First-principles data

With HSE06, we obtain for interstitial Si near the interface of SiO2 on Si3N4 (6.6 Å into the amorphous Si3N4 from interface 2, bonded to 4 N at charge +4, bonded to 1 H + 2 N + 1 Si at charge -2) (remark: one site in one model; the defect moves or rebonds away from this site) a net spin moment (charge state +1) of 1 μB, a length of the Si atom's shortest bond, to N (charge state +1) of 1.722 Å, an intrinsic atomic orbital (IAO) charge of the Si atom (charge state +1) of 1.19 e and a largest Hirshfeld spin of one atom, on Si (charge state +1) of 0.41 μB.

With HSE06, we obtain for substitutional N on one S site with an adjacent S vacancy on the opposite side of free-standing monolayer 2H-WS$_{2}$ (remark: such sites, shapes and spins missed their lab check) a net spin moment (charge -1) of 0.0 μB, a distance from the N atom to its nearest neighbour, W (charge -1) of 2.01 Å and a Bader charge of the N atom (charge -1) of -1.33 e.

With HSE06, we obtain for interstitial H near the interface of SiO2 on 4H-SiC(1-100) (5.6 Å into the amorphous SiO2 from interface 2, bonded to 1 O at charge +1, bonded to 1 Si at charge -1) (remark: one site in one model) a net spin moment (charge state -1) of 0.00 μB, a length of the H atom's shortest bond, to Si (charge state -1) of 1.491 Å and an intrinsic atomic orbital (IAO) charge of the H atom (charge state -1) of -0.23 e.

With HSE06, we obtain for Ga on Hf's site near the interface of amorphous HfO2 on amorphous InGaZn4O7 (0.7 Å into the amorphous HfO2 from interface 1, at a site bonded to 5 O) (remark: one site in one model) a net spin moment (charge state -1) of 0.00 μB, a length of the Ga atom's shortest bond, to O (charge state -1) of 1.836 Å and an intrinsic atomic orbital (IAO) charge of the Ga atom (charge state -1) of 0.99 e.